Compound  Symmetry  System  Theory  Result
Cu₉Pd₂Pt  P4/mmm  [100] axis strained uniaxially by -1%  r2SCAN meta-GGA  density of states within about 0.4 eV of the Fermi level 0.390 states/eV per atom; energy relative to the unstrained cell 0.331 meV/atom; uniaxial stress, positive in tension -0.853 GPa
Al₂Co₃Nb  P4/mmm  -  TM  density of states within about 0.2 eV of the Fermi level 0.493 states/eV per atom